Calculated properties

With DFT-r2SCAN, we obtain for recoil-free γ-ray resonance absorption by ruthenium-99 in TaRuIrGa (I-4m2) a Ru IS vs. Ru metal of -0.37 mm/s, a Ru Mössbauer quadrupole coupling constant e²qQ of 0.26 mm/s, an electric field gradient (EFG) V_zz at ruthenium nuclei of 3.30 ×10²¹ V/m² and an electric field gradient asymmetry η at the ruthenium nucleus of 0.00.
With DFT-r2SCAN, we obtain for Mg2Se3O8 (C2/c) a 4p orbital population per Se atom (occupied states) of 2.1, an occupied Se 4p band centre relative to the VBM of -4.61 eV, a 2p orbital population per O atom (occupied states) of 5.0 and an occupied O 2p band centre relative to the VBM of -2.53 eV.
With DFT-r2SCAN, we obtain for SrYAl4 (F-43m) a CIE L* of 82, a CIE 1976 a* coordinate of -6, a yellowness (b*) of 3 and a CIELAB chroma C* of 7.
Calculations on Ca6ThTe8 (Fm-3m) with r2SCAN+rVV10 yield a DOS effective mass m_d* of the conduction band of 1.2 m0, an effective density of states in the conduction band at 300 K of 3.2e+19 cm^-3, an energy difference between the first and second conduction bands of 0.00 eV, an effective mass of a hole (m*_h) of 1.0 m0, a m_dh* of 1.9 m0 and a hole effective density of states (Nv) at 300 K of 6.7e+19 cm^-3.
Calculations on IrTe2 (iridium ditelluride) (P-3m1) with r2SCAN+rVV10 yield an optical dielectric constant (real part, 633 nm) of 3.2 and a dielectric loss factor ε″ at 633 nm wavelength of 13.
With DFT-r2SCAN, we obtain for MgAlH5 (C222_1) a closest Al–H contact distance of 1.67 Å and a closest Mg–H contact distance of 1.84 Å.
Calculations on Sr2Ag2NpS5 (C2/m) with DFT-r2SCAN yield an occupied S 3p band centre relative to the VBM of -2.51 eV.
With DFT-r2SCAN, we obtain for BaTiSiO5 (C2/c) a closest Si–O contact distance of 1.65 Å, a closest Ti–O contact distance of 1.87 Å and a closest Ba–O contact distance of 2.57 Å.
Calculations on Na2VO2(PO4) (P2_1/c) with DFT-r2SCAN yield an electric field gradient (EFG) V_zz at vanadium nuclei of -6.53 ×10²¹ V/m², an electric field gradient asymmetry η at the vanadium nucleus of 0.55, a V quadrupolar coupling constant C_Q (absolute value) of 8.21 MHz, a frequency of the uppermost V NQR line of 1.70 MHz, an electric field gradient (EFG) V_zz at phosphorus nuclei of -3.22 ×10²¹ V/m² and an electric field gradient asymmetry η at the phosphorus nucleus of 0.55.
With DFT-r2SCAN, we obtain for La3YNi8 (R3m) a mean Bader charge on lanthanum atoms of 1.11 e, a mean Bader charge on yttrium atoms of 1.51 e and a mean Bader charge on nickel atoms of -0.60 e.
Calculations on Sc5Rh3 (P63/mcm) with DFT-r2SCAN yield a wavelength of the dip in R(λ) of 510 nm and a dip reflectance of 47 %.
Calculations on Cu2AgAu2Al2 (C2/m) with DFT-r2SCAN yield a 450 nm reflectance of 59 %, a 550 nm reflectance of 63 %, a 633 nm reflectance of 70 % and a 650 nm reflectance of 71 %.
Calculations on double perovskite Ca2CrMoO6 with r2SCAN+U yield a 3d orbital population per Cr atom (occupied states) of 4.1, an occupied Cr 3d band centre relative to the VBM of -3.01 eV, a 4d orbital population per Mo atom (occupied states) of 3.5, an occupied Mo 4d band centre relative to the VBM of -5.12 eV, a 2p orbital population per O atom (occupied states) of 5.1 and an occupied O 2p band centre relative to the VBM of -3.93 eV.
Calculations on C16H12AgClN2O4S (P-1) with r2SCAN+rVV10 yield an effective mass of electrons (19° from the normal to the a–c plane) of 3.8 m0, a conduction-band effective mass at 9° from [10−1] of 4.9 m0 and a conduction-band effective mass at 25° from [1−11] of 16 m0.
With DFT-r2SCAN, we obtain for Mg6AuZn (I4/mmm) a Fermi-level DOS projected onto Au 5d orbitals (per eV per Au atom) of 0.044 and a Fermi-level DOS projected onto Zn 3d orbitals (per eV per Zn atom) of 0.004.
With DFT-r2SCAN, we obtain for Ba2MgPt2Sn3 (Cm) a C46 of 2.5 GPa.